Computed values

When the (1 1 0) facet of Rb2TiBr4I2 in C2/m (film thickness 12.4 Å) is calculated with HSE, the calculated band gap is 2.40 eV.
When the (11-20) facet of mercury zinc sulfide (HgZn2S3) in P3m1 (film thickness 3.9 Å) is calculated with HSE, the electron affinity χ is 3.48 eV.
When the Ti-Co-Pd compound Ti2CoPd in Cmmm is calculated with GGA-PBEsol, the electronic density of states near the Fermi level (within about 0.4 eV) is 1.173 states/eV per atom, the Voigt–Reuss–Hill shear modulus is 46.93 GPa, the polycrystalline Young's modulus (Hill) is 129.6 GPa, the ν_VRH is 0.381, the vL (polycrystal) is 5.577 km/s and the transverse elastic wave velocity in the polycrystal is 2.443 km/s.
When a vanadium-on-Sn substitution in a sheet of titanium tin sulfide (TiSn2S6) (12.5% V substitution) is calculated with HSE, the electron affinity χ is 6.01 eV.
We ran GGA-PBEsol on a neutral N-site vacancy in Ba4SrB3N6 in Im-3m (28-atom supercell) and found that its average outward displacement of the defect's nearest neighbors is 0.114 Å and its displacement d_max of the most displaced host atom is 0.136 Å.
We ran r²SCAN on Ta substituting for Nb in NbVSb4 in Cm (1 in 6) and found that its lattice parameter a is 10.16 Å, its b is 3.646 Å, its c-axis lattice parameter is 8.235 Å, its average bond length at the dopant site (9 nearest neighbors) is 2.915 Å and its volumetric strain based on volume per atom is -0.093 %.
When the (100) surface of MnFeAl2 in I-4m2 (7.2 Å film) is calculated with TASK, the calculated band gap is 0.00 eV.
We ran GGA-PBEsol on a Cd-on-Al substitution in Ti-Fe-Al compound TiFe2Al in P4/mmm (25% Cd substitution) and found that its lattice parameter a is 4.065 Å, its c-axis lattice parameter is 2.975 Å, its average bond length at the dopant site (8 nearest neighbors) is 2.577 Å and its volumetric strain based on volume per atom is 3.179 %.
We ran DD-r2SCANH on a Pd-on-Si substitution in pyrochlore-type indium disilicate (sublattice concentration 1/8) and found that its calculated widest band gap in the vicinity of the Fermi level is 5.017 eV and its calculated E_LUMO − E_HOMO is 5.017 eV.
When a Sc-on-Ca substitution in Ba-Ca-La-Rh compound BaCaLa2Rh in P2/m (sublattice concentration 1/6) is calculated with r2SCAN+D3(BJ)-ATM, the energy of substitution is 0.27 eV.
When an Ir-on-Co substitution in Heusler NbCo2Al in Fm-3m (sublattice concentration 1/16) is calculated with MACE-MPA-0 (machine-learned potential), the energy of substitution is -0.41 eV.
We ran r2SCAN+D3(BJ) on the (001) surface of HfMoGe in Pnma (12.4 Å film) and found that its surface energy per unit area is 2.66 J/m².
When a Si-on-C substitution in 211 MAX phase vanadium aluminum carbide (sublattice concentration 1/8) is calculated with DFT-LDA, the electronic density of states near the Fermi level (within about 0.4 eV) is 0.612 states/eV per atom.
When the (110) surface of CoAg2Al2 in I4mm (14.6 Å film) is calculated with r²SCAN, the work function Φ is 4.66 eV.
We ran DFT-LDA on the (10-10) facet of Ba-Ir-Rh-In compound BaIrRh2In4 in R-3m (film thickness 3.9 Å) (remark: doubtful) and found that its electronic density of states near the Fermi level (within about 0.2 eV) is 0.615 states/eV per atom.
When Br substituting for Cl in MgInCl3 in Pm-3m (1 in 24) is calculated with HSE (remark: doubtful: the cell's symmetry or starting geometry may have kept it from a lower structure), the calculated widest band gap in the vicinity of the Fermi level is 4.260 eV and the calculated E_LUMO − E_HOMO is 4.260 eV.
When neutral Ir on the Ta site in Ta-Nb-Ir compound TaNb2Ir in P42/mmc (32-atom supercell) is calculated with GGA-PBEsol, the electronic density of states near the Fermi level (within about 0.4 eV) is 0.746 states/eV per atom.
When the Fe-Ru-Co-Ni compound FeRu3Co2Ni2 in Fmm2 is calculated with HISS, the calculated band gap is 0.00 eV.
When a Co-on-Cr substitution in Z phase (NbCrN) (sublattice concentration 1/8) is calculated with HSE (remark: doubtful), the total magnetization of the cell is 4.511 Bohr magnetons and the largest on-site spin moment is 2.591 Bohr magnetons.
When the (11-20) surface of Ga2Al2P3As in P3m1 (3.9 Å film) is calculated with r²SCAN, the calculated band gap is 2.33 eV.
When Sc6C2Bi3 in I4/mmm is calculated with GGA-PBEsol, the electronic density of states near the Fermi level (within about 0.4 eV) is 0.392 states/eV per atom, the Voigt–Reuss–Hill shear modulus is 43.46 GPa, the polycrystalline Young's modulus (Hill) is 110.0 GPa, the elastic stiffness c11 is 158.8 GPa, the elastic stiffness c12 is 55.17 GPa and the elastic stiffness c13 is 37.29 GPa.
When Mn substituting for Al (site 2 of 2) in D022 VAl3 in I4/mmm (1 in 27) is calculated with r2SCAN+rVV10, the electronic density of states near the Fermi level (within about 0.4 eV) is 0.307 states/eV per atom, the spin polarisation in the vicinity of the Fermi level is 14.78 %, the total magnetization of the cell is 3.866 Bohr magnetons and the largest on-site spin moment is 3.603 Bohr magnetons.
We ran MS1 on a P-on-Pb substitution in B1 lead selenide (sublattice concentration 1/16) (remark: doubtful: it includes the strain energy of another functional's geometry) and found that its energy of substitution is 2.36 eV.
When a N-on-O substitution in a sheet of Pb2CdO2I2 (sublattice concentration 1/10) is calculated with r²SCAN, the valence band maximum below the vacuum level is 5.80 eV.